Within DFT-PBEsol, v_Sr^{×} (11-fold site) in Sr6RhGa2 (P31m, No. 157) (27-atom cell, from the pure elements) is found to have a formation energy of 1.10 eV.
Within DFT-HSE06, In_Ni^{×} (next to 8 Ni and 4 V) in VNi6In (P4/mmm, No. 123) (32-atom cell, from the pure elements) (remark: doubtful: it includes the strain energy of another functional's geometry) is found to have a formation energy of 1.34 eV.
Within DFT-HSE06, Mg_i^{×} in LiMgBN2 (I-4m2, No. 119) (45-atom cell, from the pure elements) (remark: doubtful: it includes the strain energy of another functional's geometry) is found to have a formation energy of 2.93 eV.
Within r2SCAN+SOC, v_La^{×} in LaAg3Zn2 (P6/mmm, No. 191) (36-atom cell, from the pure elements) (remark: doubtful: it includes the strain energy of another functional's geometry) is found to have a formation energy of 2.54 eV.
A neutral S vacancy (next to 2 Hf and 1 Zr) in Hf2Zr2SnS10 (P-1) (30-atom cell, from the pure elements) was studied in HSE06+D3(BJ) (remark: doubtful: it includes the strain energy of another functional's geometry), where its formation energy equals 4.05 eV.
O_i^{×} in La2Ru3Co (R-3m, No. 166) (24-atom cell, from the pure elements) was studied in DFT-PBEsol, where its formation energy equals -2.21 eV.
C_i^{×} in Pt3Au2 (P-3m1, No. 164) (35-atom cell, Au-rich) was studied in r2SCAN+SOC (remark: doubtful), where its formation energy equals 1.04 eV.
Rh_Ge^{×} (site 1 of 3) in La2Ir3RhGe4 (P-4m2, No. 115) (30-atom cell, from the pure elements) was studied in optB88-vdW (remark: doubtful: it includes the strain energy of another functional's geometry), where its formation energy equals 0.70 eV.
Within DFT-HSE06, B_i^{×} in Hf2Nb2CN3 (P2/m, No. 10) (32-atom cell, from the pure elements) (remark: doubtful: it includes the strain energy of another functional's geometry) is found to have a formation energy of 2.78 eV.
H_i^{×} in Ta2AlC MAX phase (32-atom cell, from the pure elements) was studied in MACE-MPA-0 (machine-learned potential), where its formation energy equals 0.03 eV.
Within DFT-r2SCAN, H_i^{×} in Ta4CoP (P4/mcc, No. 124) (24-atom cell, from the pure elements) is found to have a formation energy of 0.06 eV.
Within SevenNet-0 (machine-learned potential), a neutral O vacancy in tetragonal CsO2 (I4/mmm) (24-atom cell, Cs-rich) is found to have a formation energy of 0.18 eV.
Within MACE-MPA-0 (machine-learned potential), v_Sr^{×} in SrCa2WN4 (Pmn21, No. 31) (32-atom cell, from the pure elements) is found to have a formation energy of 3.86 eV.
V_Zn^{×} (site 2 of 3) in MgZn3S3Te (Pm, No. 6) (32-atom cell, from the pure elements) was studied in PET-OMat-S (machine-learned potential), where its formation energy equals 2.76 eV.
A neutral Zn vacancy (site 2 of 4) in Mg3Zn4S7 (Cm) (42-atom cell, from the pure elements) was studied in mBEEF (remark: doubtful: it includes the strain energy of another functional's geometry), where its formation energy equals 4.86 eV.
V_Pb^{×} in Sr2CaPbTe4 (P2/m, No. 10) (32-atom cell, from the pure elements) was studied in SevenNet-l3i5 (machine-learned potential), where its formation energy equals 1.41 eV.
Within SevenNet-0 (machine-learned potential), a neutral Pt-on-Ge antisite (next to 2 Pt and 4 W) in WPt2Ge3 (Pmc21) (24-atom cell, from the pure elements) (remark: doubtful: it relaxed to a cell whose proportions differ from the given one's by over 8%) is found to have a formation energy of -0.11 eV.
Zr_Mn^{×} in MnZrO3 (R3c, No. 161) (40-atom cell, from the pure elements) was studied in optB88-vdW (remark: doubtful: it includes the strain energy of another functional's geometry), where its formation energy equals -1.58 eV.
A neutral Al vacancy in ScV2AlO6 (R3) (40-atom cell, from the pure elements) was studied in DFT-PBEsol, where its formation energy equals 3.04 eV.
H_i^{×} in Sb4O5Br2 (P21/c, No. 14) (44-atom cell, from the pure elements) was studied in PET-OMat-S (machine-learned potential), where its formation energy equals 0.17 eV.
A neutral Si vacancy (4-fold site) in Si6C5Ge (C222) (48-atom cell, from the pure elements) was studied in r2SCAN+D3(BJ) (remark: doubtful: the cell isn't fully relaxed), where its formation energy equals 6.02 eV.
V_Sn^{×} (next to 1 As and 5 Sb) in Sn3Sb2As (I4/mmm, No. 139) (30-atom cell, from the pure elements) was studied in SevenNet-0 (machine-learned potential), where its formation energy equals 0.72 eV.
Within DFT-r2SCAN, a neutral Mg-on-La antisite in SrMgLaIn (F-43m) (32-atom cell, from the pure elements) is found to have a formation energy of 0.86 eV.
Co_Y^{×} in YCoGe (P4/nmm, No. 129) (24-atom cell, from the pure elements) was studied in DFT-PBEsol, where its formation energy equals 2.99 eV.
Within DFT-HSE06, Va_Pt^{×} in VPtGa (Cmcm, No. 63) (24-atom cell, from the pure elements) (remark: doubtful: it includes the strain energy of another functional's geometry) is found to have a formation energy of 2.70 eV.
Within DFT-r2SCAN, v_Fe^{×} (13-fold site) in Fe6BGe2 (P-62m, No. 189) (27-atom cell, from the pure elements) (remark: doubtful: it includes the strain energy of another functional's geometry) is found to have a formation energy of 0.78 eV.
Within r2SCAN+SOC, Mg_Ba^{×} (13-fold site) in Ba4MgIn (P4/mmm, No. 123) (24-atom cell, from the pure elements) is found to have a formation energy of 0.88 eV.
Within rVV10, v_Se^{×} (site 3 of 4) in HfSn4S6Se4 (P3m1, No. 156) (45-atom cell, from the pure elements) is found to have a formation energy of 0.96 eV.
Within r2SCAN+SOC, S_i^{×} in Ba2S (P4/nmm, No. 129) (24-atom cell, Ba-rich) is found to have a formation energy of 0.01 eV.
Cr_Al^{×} in CrAl (Fd-3m, No. 227) (32-atom cell, Cr-rich) was studied in DFT-r2SCAN (remark: doubtful), where its formation energy equals -0.13 eV.
Within DFT-r2SCAN, a neutral Cu-on-S antisite (next to 1 Cu and 3 Sc) in Sc5CuS8 (F-43m) (28-atom cell, from the pure elements) is found to have a formation energy of 4.75 eV.
Within r2SCAN+D3(BJ), a neutral Zn vacancy (site 1 of 2) in MgCd2ZnO4 (Cm) (32-atom cell, from the pure elements) (remark: doubtful: it includes the strain energy of another functional's geometry) is found to have a formation energy of 6.17 eV.